Computed values

Compound; Symmetry; Theory; Result
monoclinic Al₃In₃SbAs₅; #8; hybrid DFT (HSE06); "orientationally averaged effective hole mass (harmonic average) 0.203 m₀; largest normal-mode wavenumber at the simulation cell's Brillouin-zone center 361.9 cm-1; enthalpy of mixing ΔH_mix from the Cm end members In₆SbAs₅ and Al₆SbAs₅ -0.382 meV/atom"
orthorhombic Sr₂MgSe₃; #71; TASK; "orientationally averaged effective hole mass (harmonic average) 0.555 m₀; median energy of optical excitations 7.815 eV"